a-SiO₂ carrying 1.4 free OH nm⁻², ligand transfer O* + Hacac → O-H* + acac*, which hands acac to a top Si atom (originally bonded to 4 O), periodic surface cell, 1.45 nm² in area; r²SCAN+rVV10 (remark: one patch of a glass that a learned potential made; the site is in a strained three-membered ring; the surface is metastable, as it has a lower form); length of the new O-Si bond in the product: 1.65 Å; length of the new H-O bond in the product: 0.98 Å
NH₂/NH-terminated amorphous Si₃N₄ (4.3 NH₂/nm², 4.3 NH/nm²), reaction C5HF6O2* + H2O → Hhfac + OH* at a full inhibitor layer of hexafluoroacetylacetone (enol) (bound by Hhfac + NH2* → C5HO2F6* + NH3; 1.7 per nm²), 1.16 nm² of surface per supercell; r²SCAN+rVV10 (remark: its edge-sharing tetrahedra may be unusually reactive; one patch of a glass that a learned potential made; the slab has a lower form); length of the new O-Si bond in the product: 1.63 Å
2×1 reconstruction of Si(100) with one OH and one H coadsorbed on each dimer and OH at the same end of every dimer in a row, reaction MoO2Cl2 → MoOCl2(H)* + O* (in which the surface's Si-Si bond parts, with what it took from the surface in brackets), 1.18 nm² of surface per supercell; r²SCAN+rVV10 (remark: other bonds change too); length of the new O-Si bond in the product: 1.64 Å